Computed values

formula	symmetry	system	theory	mean atomic volume [Å³/atom]
Ba<sub>3</sub>Sr<sub>3</sub>Zn<sub>2</sub>CdGe<sub>3</sub>	No. 44	-	r²SCAN50+SOC	32
Cs₄CuAgAs₂	C2/m	-	r²SCAN	36
Ti<sub>4</sub>Pd<sub>2</sub>Si<sub>3</sub>Ge	No. 38	-	N12	15
B5P2AsSb2	R3m	R3m order with 0% unlike pairs	HSE06	14
MgHfNbAg	P4mm	-	r²SCAN	19
W<sub>2</sub>Pt<sub>3</sub> intermetallic	No. 156	at 12 GPa	EAM (force field)	15
InGa<sub>4</sub>P<sub>2</sub>As<sub>3</sub>	No. 44	-4.5% biaxial strain in the (001) plane	HSE06	22
Ag2CdSiSe2Te2	Cm	-	r²SCAN	28
RuNi<sub>3</sub>Cu<sub>4</sub> intermetallic	No. 35	-	r²SCAN	11
Tl<sub>2</sub>PbF<sub>2</sub>I<sub>4</sub>	No. 139	-	r²SCAN	33
niobium carbide Nb<sub>3</sub>C<sub>2</sub>	No. 63	-	HSE06	12
SnGe<sub>3</sub>Pb<sub>6</sub>	No. 160	-	r²SCAN	35